DFT results

According to DFT-r2SCAN, Sc3SiTe2 (space group C2/m) has a bulk elastic modulus of 70 GPa.